{"compound": "a-InZnO (In:Zn = 1:3)", "system": "O atom (bonded to 2 In and 1 Zn at 1.92 to 2.15 Å), defect-free, melt-quenched sample 1", "method": "LAK on r²SCAN geometries", "remark": "such values missed their lab check; a learned potential made the glass", "oxygen-17 quadrupolar coupling C_Q [MHz]": 3.26}